crystal  case  method  remark  lower bound on the transition state's imaginary frequency [cm-1]
bare α-Al2O3(1-102)  etch step (*Cl)2(*O)2AlCl → the surface without it + AlCl3(g) (AlCl3 leaving; once the site has reacted with 3 HCl), 1.22 nm² cell  r2SCAN+rVV10  the saddle covers only part of the step; so low a frequency is only rough  37
α-cristobalite SiO2(101) with 4.9 OCH3 per nm²  etch step (*O)3Si(OCH3) + HF(g) + H2O(g) → (*O)2SiF(OCH3) + *OH + H2O(g) (HF breaking the Si-O back bond, with H2O as the proton's relay), simulation cell of 1.63 nm²  r2SCAN+rVV10  -  309